Simulation summary

Al1 N1, Au substituting for Al, charge 0, spin 1, about C1 symmetry, nucleus: N with 3 Al at 1.83 to 1.88 Å and 1 Au at 2.12 Å, 2.12 Å from the atom with the most spin
functional: r2SCAN on HSE06 geometries
quadrupolar coupling constant C$_{Q}$ for nitrogen-14: 2.61 MHz
local spin population from Voronoi analysis: 0.207 electrons